Q: What does r2SCAN give for BaPdF5 (Immm, #71)?
A: The density is 4.272 g/cm³, the mean distance to the nearest neighbour is 2.066 Å, the lattice constant a is 4.390 Å and the lattice constant b is 6.715 Å.

Task: estimate the r2SCAN result for In2Ga4Te5Se (Cm).
Answer: mean electron effective mass 0.21 electron masses

Task: estimate the MACE-MPA-0 (machine-learned potential) result for Zr4N3 (R3m, #160).
Answer: bulk modulus 182 GPa

Task: estimate the PBEsol result for TaNbNi2Si2 (Pmn2_1, #31) (under 4 GPa).
Answer: density of states within about 0.4 eV of the Fermi level 0.576 states/eV per atom

Task: estimate the PBEsol result for Mg3CdF8 (Cmmm) (+3% biaxial strain in the (100) plane, other dimensions held).
Answer: static dielectric constant 7

Task: estimate the vdW-DF-cx result for Zr2PdAuGa2 (P3m1, #156) (P3m1 configuration, 25% heteroatomic pairs) (remark: doubtful: it includes the strain energy of another functional's geometry).
Answer: energy relative to the P-3m1 order with 25% unlike pairs -0.253 meV/atom

Task: estimate the TASK result for spinel Ni2GeO4.
Answer: largest spin moment on one atom 1.675 μB
Measurements on it find an ordered moment of 2.2 μB (spinel, for Ni, neutron diffraction).

Q: What does PET-OMat-S (machine-learned potential) give for VNiGa (P6_3/mmc, #194)?
A: The lowest optical phonon at the zone centre (negative if imaginary) is 88.46 cm⁻¹.